Calculated properties

formula  symmetry  functional  computed band gap [eV]  experiment
lithium indium diselenide  P-4m2  B3PW91  2.43  LiInSe2 (Pna21): band gap = 2.85 eV